Q: What does PBEsol+DMFT at 600 K with a fixed double counting give for Th₂Fe₃Si₄ in Cmcm (double counting: fixed, bands: pbesol, kelvin: 600)?
A: The minimum of the magnetic-ion character at the VBM and at the CBM (DMFT, 0 if gapless or if the gap is set by a wide band) is 0.00 %.

Q: What does r2SCAN+DMFT at 600 K with a fixed double counting give for ZrMnSi in Pnma (double counting: fixed, bands: r2scan, kelvin: 600)?
A: The minimum of the magnetic-ion character at the VBM and at the CBM (DMFT, 0 if gapless or if the gap is set by a wide band) is 0.00 %.